Ir(cyclo[C(CHCH3)CHCHCHCH])(cod) adsorbed on Si-terminated IrSi(011) (axes b < a < c), cod: 1,5-cyclooctadiene
functional: rev-vdW-DF2
remark: some starts fell apart, so it may be short-lived
smallest bond length between Ir of the adsorbate and Si of the surface: 2.40 Å
minimum Ir-Ir bond length between adsorbate and surface: 2.89 Å
smallest bond length between C of the adsorbate and Si of the surface: 1.92 Å
smallest bond length between C of the adsorbate and Ir of the surface: 2.19 Å
longest carbon-carbon bond length in the adsorbate: 1.55 Å
longest intra-adsorbate Ir-C bond length: 2.41 Å